Simulation summary

* Ce1 La3 Se8 Tl4 [No. 166]: r2SCAN+rVV10 E_form -1.6 eV atom⁻¹
* Ca5 La1 Pt6 [No. 65]: r2SCAN E_form -1.0 eV atom⁻¹
* Ge4 Li9 [No. 63]: r2SCAN E_form -0.4 eV atom⁻¹
* Ir3 La2 Rh1 [No. 166]: r2SCAN E_form -0.8 eV atom⁻¹
* C1 Co1 Ga1 Y2 [No. 123]: r2SCAN E_form -0.5 eV atom⁻¹
* PdP2S6 [C2]: r2SCAN+rVV10 E_form -0.2 eV atom⁻¹
* Mg3In [P63/mmc]: r2SCAN E_form -0.1 eV atom⁻¹
* Cu1 Sc1 Sn1 Te3 [No. 12]: r2SCAN+rVV10 E_form -0.6 eV atom⁻¹
* Co1 Pd1 [No. 63]: r2SCAN E_form 0.0 eV atom⁻¹
* Cl6 Li1 Pb2 Rb1 [No. 146]: r2SCAN+rVV10 E_form -1.7 eV atom⁻¹
* C6H18O8P2Zn [No. 15]: r2SCAN+rVV10 E_form -0.9 eV atom⁻¹
* O8 P2 Rb2 U1 [No. 147]: r2SCAN+U E_form -2.8 eV atom⁻¹
* Cs2EuF6 [P-3m1]: r2SCAN E_form -3.1 eV atom⁻¹
* LaSbO3 [R3m]: r2SCAN E_form -2.5 eV atom⁻¹
* La3IrAl3Sn2 [P-62m]: r2SCAN E_form -0.8 eV atom⁻¹
* Tl2InI3 [Immm]: r2SCAN+rVV10 E_form -0.6 eV atom⁻¹